Calculated properties

Li3Te4NbO12 in P1 by DFT (PBE) → density 4.625 g/cm^3, mean nearest-neighbour (NN) spacing 1.908 Å, length of lattice vector a 5.680 Å, unit-cell edge length b 6.580 Å, lattice constant c 7.988 Å, mean distance between the niobium site and the 5 closest atoms 1.998 Å
FePd in Pm-3m by DFT (PBEsol) (remark: not the ground state) → density 9.992 g/cm^3, mean nearest-neighbour (NN) spacing 2.597 Å, length of lattice vector a 2.999 Å, shortest interatomic distance involving Pd 2.597 Å
Ba2HfZrO6 in Fm-3m, -3% biaxial strain in the (001) plane by DFT (PBEsol) → density 7.650 g/cm^3, mean nearest-neighbour (NN) spacing 2.205 Å, minimum first-shell coordination distance d_min of Ba 2.862 Å, largest Ba–ligand distance in the first coordination shell 2.932 Å, out-of-plane strain ε⊥ for the (001) orientation 1.674 %
ZnSn3O4 in P4mm by rVV10 → density 5.565 g/cm^3, mean nearest-neighbour (NN) spacing 2.178 Å, length of lattice vector a 3.909 Å, lattice constant c 9.482 Å, mean distance between the zinc site and the 4 closest atoms 2.027 Å